## LaB3O6 [C2/c, No. 15]
r²SCANh results
formation energy from the elements: -3.01 eV per atom

## BiSc3Te2 [Immm, No. 71]
DFT (r2SCAN) results
formation energy from the elements: -1.14 eV per atom

## MgNi3Si2 [Imm2, No. 44]
DFT (r2SCAN) results
formation energy from the elements: -0.48 eV per atom

## SiSe [Cmc21, No. 36]
r²SCAN+rVV10 results
formation energy from the elements: -0.33 eV per atom

## Sr(SCN)2 [C2/c, No. 15]
r²SCAN+rVV10 results
formation energy from the elements: -0.58 eV per atom

## MgAgAs [Pnma, No. 62]
DFT (r2SCAN) results
formation energy from the elements: -0.35 eV per atom

## KLiZnO2 [C2/m, No. 12]
hybrid DFT (HSE06) results
formation energy from the elements: -1.58 eV per atom

## Y2SnSb [Cmcm, No. 63]
r²SCAN+rVV10 results
formation energy from the elements: -1.13 eV per atom

## Nb2Ru6B [Fm-3m, No. 225]
r²SCAN+rVV10 results
formation energy from the elements: -0.32 eV per atom

## TaBSe [R-3m, No. 166]
DFT (r2SCAN) results
formation energy from the elements: -0.87 eV per atom

## Ba5Nb4O15 [P-3m1]
r²SCAN+rVV10 results
formation energy from the elements: -3.28 eV per atom

## ScMoO4 [P-1], no spin
r²SCANh results
formation energy from the elements: -2.80 eV per atom

## ScPtSn [P-62c, No. 190]
DFT (r2SCAN) results
formation energy from the elements: -1.08 eV per atom

## Ag7Te2Br3 [Cmc21, No. 36]
DFT (r2SCAN) results
formation energy from the elements: -0.26 eV per atom

## MnCo2Al4 [P4/mmm, No. 123]
DFT (r2SCAN) results
formation energy from the elements: -0.37 eV per atom

## GdFe4Ga8 [I4/mmm, No. 139]
DFT (r2SCAN) results
formation energy from the elements: -0.24 eV per atom

## Y11Mg9Ni4 [Cmmm, No. 65]
DFT (r2SCAN) results
formation energy from the elements: -0.20 eV per atom

## Ga2SnO4 [Ama2, No. 40]
hybrid DFT (HSE06) results
formation energy from the elements: -1.71 eV per atom

## Ba3NiO4 [R3c, No. 161]
DFT (r2SCAN) results
formation energy from the elements: -2.37 eV per atom

## HfZr2N [Cmc21, No. 36]
DFT (r2SCAN) results
formation energy from the elements: -1.03 eV per atom

## Ra2IrO5 [Pnma]
DFT (r2SCAN) results
formation energy from the elements: -1.98 eV per atom

## Bi2AlSe2BrCl4 [P-1, No. 2]
r²SCAN+rVV10 results
formation energy from the elements: -1.18 eV per atom

## Ca2YNbO6 [P21/c, No. 14]
r²SCANh results
formation energy from the elements: -3.40 eV per atom

## BaLaO [P4/nmm, No. 129]
r²SCAN+rVV10 results
formation energy from the elements: -2.03 eV per atom

## MgHfPd [P4/nmm, No. 129]
DFT (r2SCAN) results
formation energy from the elements: -0.54 eV per atom

## AgCdAlTe3 [Cm, No. 8]
hybrid DFT (HSE06) results
formation energy from the elements: -0.51 eV per atom

## SmZnAsO [P4/nmm, No. 129]
DFT (r2SCAN) results
formation energy from the elements: -2.03 eV per atom

## orthorhombic VO(SO4)
r²SCAN+rVV10 results
formation energy from the elements: -1.97 eV per atom
expt.: VO(SO4) (phase not stated): formation enthalpy -312.5 kcal/mol (298 K)

## AgZn3GaS5 [P1, No. 1]
r²SCAN+rVV10 results
formation energy from the elements: -0.82 eV per atom

## Ga3AlN4 [Cm]
DFT (r2SCAN) results
formation energy from the elements: -0.89 eV per atom

## BaAu2S2 [I41/amd, No. 141]
hybrid DFT (HSE06) results
formation energy from the elements: -1.07 eV per atom

## CaTiN2 [R-3m, No. 166]
DFT (r2SCAN) results
formation energy from the elements: -1.60 eV per atom